{"compound": "trigonal PbNiTeO6", "space_group": "P312, trigonal", "method": "PBEsol+DMFT", "largest lasting moment of a d shell in the paramagnet [μB]": 0.000, "largest instantaneous moment of a d shell [μB]": 1.200}
{"compound": "tetragonal Pb2ZnRh4Fe", "space_group": "P4/mmm, tetragonal", "method": "PBEsol+DMFT", "largest lasting moment of a d shell in the paramagnet [μB]": 2.939, "largest instantaneous moment of a d shell [μB]": 3.058}